Calculated properties

vanadium aluminum carbide (V$_2$AlC) (P6$_3$/mmc), H bound to the V vacancy, H coordinated by 3 V, one Al displaced from its lattice site onto the V sublattice / DFT-r2SCAN / lowest of the three local vibrational mode energies of H (host atoms fixed): 129 meV / energy quantum of the second-highest of the three localised hydrogen vibrations with the host held fixed: 133 meV / highest H vibrational frequency ħω in the rigid-lattice approximation: 138 meV
zirconium disilicide (ZrSi$_2$) (Cmcm), H bound to the Si vacancy, most favorable of the nonequivalent Si sites, H surrounded by 2 Zr and 2 Si atoms / DFT-r2SCAN / lowest of the three local vibrational mode energies of H (host atoms fixed): 49 meV / energy quantum of the second-highest of the three localised hydrogen vibrations with the host held fixed: 110 meV / highest H vibrational frequency ħω in the rigid-lattice approximation: 143 meV
tantalum mononitride (TaN) (P-62m), interstitial H ($\mathrm{H_{i}}$) diffusion, highest-energy transition state of 3D migration, H neighboring 1 N, host N off-site / DFT-r2SCAN / energy ħω of the lower of the two H modes transverse to the diffusion path (frozen lattice): 237 meV / higher vibrational energy ħω of H perpendicular to the migration path (host atoms fixed): 343 meV
rhodium silicide (RhSi) (Pnma), H bound to the Rh vacancy, H coordination: 1 Rh + 1 Si / DFT-r2SCAN / lowest of the three local vibrational mode energies of H (host atoms fixed): 73 meV / energy quantum of the second-highest of the three localised hydrogen vibrations with the host held fixed: 126 meV / highest H vibrational frequency ħω in the rigid-lattice approximation: 195 meV